Computed values

crystal; symmetry; case; theory; remark; isotropic ²⁷Al hyperfine coupling a [MHz]; axial ²⁷Al hyperfine coupling b (A∥ = a + 2b) [MHz]
α-Al2O3; R-3c; pair made of hafnium on the aluminum site and zirconium on the aluminum site, charge -1, spin 1/2, about C1 symmetry, nucleus: Al with 6 O at 1.82 to 1.99 Å, 3.23 Å from the atom with the most spin; PBEsol on HSE06 geometries; the isotropic part lacks core polarization; 24.2; 0.49
Al1 N1; -; pair made of scandium on the aluminum site and the nitrogen vacancy, charge 0, spin 1/2, about Cs symmetry, nucleus: Al with 4 N at 1.86 to 1.90 Å, 3.26 Å from the atom with the most spin, mean of 2 alike; PBEsol on HSE06 geometries; the isotropic part lacks core polarization; 10.1; 0.81